Calculated properties

Ca5Ge2As6 in Pbam, (010) surface
functional: DFT-r2SCAN
surface energy: 0.7 J/m2

HfMoAl in No. 63, (110) facet
functional: DFT-r2SCAN
surface energy: 2.3 J/m2

AgZn3GaS5 in P1, (011) surface
functional: DFT-r2SCAN
surface energy: 0.4 J/m2

Ta$_{2}$WRe in No. 225, (211) facet
functional: DFT-r2SCAN
surface energy: 3.6 J/m2